Compound, Method, Remark, Result
CH2C(C)CH* fragmentation step giving CH2CC* + CH* on an Ru(0001) slab, harmonic transition-state theory on r²SCAN+rVV10//rev-vdW-DF2, the same calculation in rev-vdW-DF2 missed its lab check on barriers, log10 of the forward rate coefficient in s⁻¹ at 200 °C 5.0; log10 of the forward rate coefficient in s⁻¹ at 300 °C 6.5; log10 of the forward rate coefficient in s⁻¹ at 400 °C 7.6; log10 of the backward rate constant in site⁻¹ s⁻¹ at 300 °C and unit coverages -0.2
the reaction MoO2(C2H5)F* + H* → MoO2F* + C2H6* on Mo(110), harmonic transition-state theory on RPBE//rev-vdW-DF2, "the saddle is only one stage's, and another may be higher; DFT didn't follow the whole path", "log10(k_f/s⁻¹) at 200 °C, per site at unit coverages 7.6; log10(k_f/s⁻¹) at 300 °C, per site at unit coverages 8.6; log10(k_f/s⁻¹) at 400 °C, per site at unit coverages 9.4; log10 of the backward rate constant in site⁻¹ s⁻¹ at 300 °C and unit coverages 5.8"